DFT results

Crystal  Case  Theory  Remark  Reactive adsorption energy relative to the gas-phase molecule (negative = exothermic) [eV]
SiMe3Cl adsorbed on bare monoclinic ZrO2(001)  coverage 0.93 per nm², reacted: split into SiC3H9 (on O) and Cl (on Zr), 1 Si-Cl bond opened  r2SCAN+rVV10  not checked against measurements; the surface is metastable, as it has a lower form; other products may be lower  -2.99
NF3 adsorbed on bare β-Si3N4(0001)  coverage 0.67 per nm², reacted: split into N (on N) and 3 × F (on Si), 3 F-N bonds opened  rev-vdW-DF2//r2SCAN+rVV10  not checked against measurements; the surface is metastable, as it has a lower form; other products may be lower  -12.36